DFT results

According to DD-RSH-CAM, chlorine on the arsenic site in AlGa7As8 (space group F-43m) (ordered-alloy host, Wyckoff position 16e, coordinated by 4 Ga atoms (mean bond length 2.46 Å)) (remark: spin-orbit coupling matters here, and is left out) has an ε(2+/0) − E_v of 1.14 eV and an E_c − ε(2+/0) of 0.57 eV.

At the DFT (r2SCAN) level, oxygen in an interstitial position next to oxygen in an interstitial position in β-Si3N4 (space group P6_3/m) (total magnetic moment 1 μB for q = -1 and 0 μB for q = -2) (remark: this method missed its lab check) shows an ε(−/2−) − E_v of 1.97 eV and an E_c − ε(−/2−) of 3.01 eV.

According to r²SCAN+rVV10, an adatom of Pd on free-standing monolayer 1T-ZrSe2 (remark: depends on the cell's size; the carrier is lower when delocalised; one charge is never the lowest in HSE06 (negative U); such values missed their lab check) has an ε(+/0) − E_v of -0.54 eV, an E_c − ε(+/0) of 1.38 eV and an absolute (+1/0) transition level (vacuum level = 0) of -6.53 eV.

According to DD-r²SCAN, N on O's site next to Zn on Ga's site in β-Ga2O3 (space group C2/m) (in its lowest form at each charge) (remark: the pair may not be bound; its two charges lie on unlike sites or axes; not checked against measurements) has an ε(−/2−) − E_v of 4.07 eV, a ∂(ε(-1/-2) − E_VBM)/∂P of 18 meV/GPa and a pressure coefficient of the depth of the (-1/-2) charge transition level below the conduction band edge of 27 meV/GPa.

According to r²SCAN with HSE06 band edges, manganese on the zirconium site in ZrHfO4 (space group Cmmm) (remark: less sure for a partly filled d or f shell; the host's gap may be too narrow; this method missed its lab check) has an ε(0/−) − E_v of 2.35 eV, an E_c − ε(0/−) of 2.95 eV, an ε(−/2−) − E_v of 2.96 eV and an E_c − ε(−/2−) of 2.33 eV.

At the DFT (r2SCAN) level, Ga on Al's site next to a vacancy of O in α-Al2O3 (space group R-3c) (net spin 0 μB at charge +2 and 1 μB at charge +1, in a metastable form at charge +1) (remark: one charge is never the lowest (negative U); this method missed its lab check) shows an ε(2+/+) − E_v of 2.62 eV and an E_c − ε(2+/+) of 4.54 eV.

At the hybrid DFT (HSE06) level, S on O's site next to Zr on Hf's site in monoclinic HfO2 (space group P21/c) (in its lowest form at each charge) (remark: its two charges lie on unlike sites or axes; not checked against measurements) shows an ε(2+/0) − E_v of 2.05 eV, a ∂(ε(+2/0) − E_VBM)/∂P of -9 meV/GPa and a pressure coefficient of the depth of the (+2/0) charge transition level below the conduction band edge of 10 meV/GPa.

At the HISS level, indium on the tin site in cassiterite (SnO2) (total magnetic moment 1 μB for q = 0 and 0 μB for q = -1) (remark: this method missed its lab check) shows an ε(0/−) − E_v of 1.19 eV and an E_c − ε(0/−) of 2.86 eV.